When ordered Hg0.5Zn0.5S0.5Se0.5(11-20) surface (R3m, No. 160) (8.1 Å thin film) is calculated with MACE-MPA-0 (machine-learned potential), the surface formation energy is 0.22 J/m2.
We ran PBE+D3(BJ) on the (010) surface of CdBiO2Br (P21/m) (6.3 Å film) (remark: doubtful: it includes the strain energy of another functional's geometry) and found that its surface formation energy is 0.62 J/m2.
When the (100) surface of CdHgS2 (Pmn21) (6.2 Å film) is calculated with LDA (remark: doubtful: it includes the strain energy of another functional's geometry), the surface formation energy is 0.43 J/m2.
We ran r2SCAN on ordered In0.5Ga0.5P (R-3m, No. 166) and found that its V/N is 18.7 Å³/atom.